Computed values

At the hybrid DFT (HSE06) level, the F-decorated V_O near the interface between Al₂O₃ and cation-terminated In₀.₅Ga₀.₅As(001) (d = 0.1 Å into In₀.₅Ga₀.₅As, measured from interface 1 (Al₂O₃ on the upper, cation-terminated (001) face of In₀.₅Ga₀.₅As)) (remark: one site in one model; includes a wider rearrangement of the stack; not checked against measurements) shows an E_b,F (positive if bound) w.r.t. interstitial F 4.3 Å into amorphous Al₂O₃ at E_F = E_V(In₀.₅Ga₀.₅As) of 1.03 eV, a binding energy of F relative to an interstitial F 4.3 Å into the amorphous Al₂O₃, E_F at the In₀.₅Ga₀.₅As midgap (positive = bound) of 0.51 eV and a binding energy of F referenced to interstitial F (4.3 Å into the amorphous Al₂O₃), Fermi energy at the CBM of In₀.₅Ga₀.₅As, positive = bound of -0.01 eV.